Q: What does PBEsol on r2SCAN geometries give for Ag on Ni's site in amorphous Ni60Nb40 (mean over sites) (remark: the same calculation in r2SCAN missed its lab check; a learned potential made the glass; only 1 site gave a value; sites were chosen for an easy hop of the host's atom)?
A: The Ea(vacancy hop) − Ea(Ni self-hop), from barrier difference minus vacancy binding is -0.48 eV.